First-principles data

AM05 gives La2GeSiO7 (space group Cm) a calculated direct gap E_g,dir of 4.324 eV.

DFT (PBEsol) predicts that a sheet of HgSbSeS2 (+0.8% biaxial strain in its plane) has a calculated direct gap E_g,dir of 1.084 eV.

DFT (PBEsol) gives ordered Cd0.75Zn0.25S (space group P-43m) (+4.5% shear strain between [001] and [110]) a calculated direct gap E_g,dir of 1.103 eV.

HSE06 hybrid DFT predicts that In3ScN4 (space group P-43m) has a calculated direct gap E_g,dir of 1.880 eV.

GW (G0W0@PBEsol) gives MoSeTe (space group R3m) (-2.4% biaxial strain in the (0001) plane) a calculated direct gap E_g,dir of 1.611 eV.

optB88-vdW predicts that MgZnSi2O6 (space group Cm) (-1% uniaxial strain along [010]) has a calculated direct gap E_g,dir of 3.808 eV.

TPSS gives α-tungsten(VI) oxide (space group P4/ncc) a calculated direct gap E_g,dir of 1.251 eV. Experiment gives WO3 (P21/c) a smallest direct gap of 3.5 eV (direct optical gap, photoelectrochemical).

DFT (PBEsol) gives S (space group P3121) a calculated direct gap E_g,dir of 2.279 eV.

HSE06@PBE predicts that CdZnS2 (space group P3m1) (+1.5% uniaxial strain along [1-100], other dimensions held) has a calculated direct gap E_g,dir of 2.216 eV.

HSE06@PBE gives ordered CdS0.5Se0.5 (space group Cm) (+1.5% shear strain between [100] and [010]) a calculated direct gap E_g,dir of 1.590 eV.

LAK predicts that PbSn4Se5 (space group I4/mmm) (-0.8% biaxial strain in the (001) plane) has a calculated direct gap E_g,dir of 0.351 eV.

HSE06@PBE predicts that beta-Ge3N4 (space group P63/m) (+2.4% uniaxial strain along [1-100]) has a calculated direct gap E_g,dir of 3.457 eV.